1. CaSiTeO6 in P-6c2: mBEEF average electron effective mass 0.61 mₑ
2. Na2SrPbCl6 in R3, constrained to the Na2SrPbBr6 lattice: r²SCAN low-frequency dielectric constant 13.7